Simulation summary

1. monoclinic hafnia [P21/c, #14], H_i–Sn_Hf center, net spin 1 μB at charge 0 and 0 μB at charge -1, in a metastable form at charge -1: r²SCAN (remark: one charge is never the lowest (negative U); such energies were too low in their lab check) vertical transition energy for radiative electron capture, initial charge state 0 0.23 eV, E_abs for electron photoemission to the conduction band from q = -1 (vertical) 2.36 eV